chalcopyrite ZnSiAs2 [I-42d], at 3 GPa
functional: PBEsol
a: 5.527 Å
unit cell dimension c: 10.80 Å
ρ: 4.901 g/cm³
avg. NN distance r_NN: 2.360 Å
d_min(As–first shell): 2.344 Å
longest center-to-vertex distance in the As coordination polyhedron: 2.406 Å
measured: ZnSiAs2 (chalcopyrite, I-42d) at ambient pressure: a = 5.61, c = 10.88 Å (298 K), density 4.7 g/cm³